dissociative ionization of gas-phase TeO(OH) by electron impact to give Te(OH)⁺ + O + 2e⁻ by PBE0-D3(BJ)//ωB97X-D3(BJ) (remark: not checked against measurements) -> thermochemical threshold energy at 0 K 12.34 eV
electron-impact cracking of Sn(OH)2 gas to Sn(OH)⁺ + OH + 2e⁻ by PBE0-D3(BJ)//ωB97X-D3(BJ) (remark: not checked against measurements) -> thermochemical threshold energy at 0 K 10.72 eV
gas-phase dissociative electron attachment e⁻ + In(NHMe)3 → In(NHMe)2 + NHMe⁻ by PBE0-D3(BJ)//ωB97X-D3(BJ) (remark: not checked against measurements) -> thermochemical threshold energy at 0 K 2.22 eV
the gas-phase dissociative electron attachment e⁻ + HfMe(OMe) → HfMe⁻ + OCH3 by PBE0-D3(BJ)//ωB97X-D3(BJ) (remark: not checked against measurements) -> thermochemical threshold energy at 0 K 4.77 eV